Simulation summary

formula	space group	case	theory	remark	result
La3RhO6	R-3	electrons	r²SCAN with spin–orbit coupling	The electrons are so heavy that they may hop rather than move in bands, which the calculation assumes	Seebeck coefficient at 300 K (doping 1e+18 per cm³) -788 μV/K; Seebeck coefficient at 300 K (doping 1e+19 per cm³) -589 μV/K; Seebeck coefficient at 300 K (doping 1e+20 per cm³) -391 μV/K; Seebeck coefficient at 300 K (doping 1e+21 per cm³) -191 μV/K
TeOF2	P21, monoclinic	n-type carriers	HSE06 with spin–orbit coupling	-	Seebeck coefficient at 300 K (doping 1e+18 per cm³) -584 μV/K; Seebeck coefficient at 300 K (doping 1e+19 per cm³) -386 μV/K; Seebeck coefficient at 300 K (doping 1e+20 per cm³) -197 μV/K; Seebeck coefficient at 300 K (doping 1e+21 per cm³) -60 μV/K
Bi2GeS4	R-3m, rhombohedral	n-type carriers	r²SCAN with spin–orbit coupling	The undoped crystal's own electrons and holes change the coefficient by 10 μV/K or more up to 10¹⁸ per cm³ at 600 K and up to 10¹⁹ at 900 K, and the second set's often at heavier doping and lower temperature too. Those values hang on the gap, and on giving electrons and holes the same relaxation time. r2SCAN usually makes a gap too narrow. HSE06 gives these bands a gap of 0.73 eV	Seebeck coefficient at 300 K (doping 1e+18 per cm³) -369 μV/K; Seebeck coefficient at 300 K (doping 1e+19 per cm³) -186 μV/K; Seebeck coefficient at 300 K (doping 1e+20 per cm³) -57 μV/K
Rb2HgO2	I4/mmm	holes	HSE06 with spin–orbit coupling	-	Seebeck coefficient at 300 K (doping 1e+18 per cm³) 679 μV/K; Seebeck coefficient at 300 K (doping 1e+19 per cm³) 482 μV/K; Seebeck coefficient at 300 K (doping 1e+20 per cm³) 294 μV/K; Seebeck coefficient at 300 K (doping 1e+21 per cm³) 159 μV/K
KInP2S7	C2, monoclinic	n-type carriers	HSE06 with spin–orbit coupling	-	Seebeck coefficient at 300 K (doping 1e+18 per cm³) -623 μV/K; Seebeck coefficient at 300 K (doping 1e+19 per cm³) -425 μV/K; Seebeck coefficient at 300 K (doping 1e+20 per cm³) -233 μV/K; Seebeck coefficient at 300 K (doping 1e+21 per cm³) -67 μV/K
Li2SnSe3	Cc, monoclinic	n-type carriers	r²SCAN with spin–orbit coupling	-	Seebeck coefficient at 300 K (doping 1e+18 per cm³) -372 μV/K; Seebeck coefficient at 300 K (doping 1e+19 per cm³) -187 μV/K; Seebeck coefficient at 300 K (doping 1e+20 per cm³) -71 μV/K; Seebeck coefficient at 300 K (doping 1e+21 per cm³) -48 μV/K
antifluorite magnesium plumbide	-	mobile holes (h⁺)	r²SCAN with spin–orbit coupling	The undoped crystal's own electrons and holes change the coefficient by 10 μV/K or more up to 10²⁰ per cm³ at 300 K, up to 10²⁰ at 600 K and up to 10²⁰ at 900 K, and the second set's often at heavier doping and lower temperature too. Those values, of which some even have their sign reversed, hang on the overlap, and on giving electrons and holes the same relaxation time. r2SCAN can close a real gap. HSE06 gives these bands no gap	Seebeck coefficient at 300 K (doping 1e+18 per cm³) -61 μV/K; Seebeck coefficient at 300 K (doping 1e+19 per cm³) -58 μV/K; Seebeck coefficient at 300 K (doping 1e+20 per cm³) -2 μV/K; Seebeck coefficient at 300 K (doping 1e+21 per cm³) 20 μV/K
Sr3In4Pb	Cmcm, orthorhombic	mobile holes (h⁺)	r²SCAN with spin–orbit coupling	The undoped crystal's own electrons and holes change the coefficient by 10 μV/K or more up to 10²⁰ per cm³ at 300 K, up to 10²¹ at 600 K and up to 10²¹ at 900 K, and the second set's often at heavier doping and lower temperature too. Those values hang on the overlap, and on giving electrons and holes the same relaxation time. r2SCAN can close a real gap. HSE06 gives these bands no gap	Seebeck coefficient at 300 K (doping 1e+18 per cm³) 2 μV/K; Seebeck coefficient at 300 K (doping 1e+19 per cm³) 2 μV/K; Seebeck coefficient at 300 K (doping 1e+20 per cm³) 3 μV/K; Seebeck coefficient at 300 K (doping 1e+21 per cm³) 12 μV/K